Computed values

When 2H-Si0.5Ge0.5 (biaxially strained by +1.2% in the (0001) plane) is calculated with r2SCAN, the lowest optical phonon at the zone centre (negative if imaginary) is 82.62 cm⁻¹.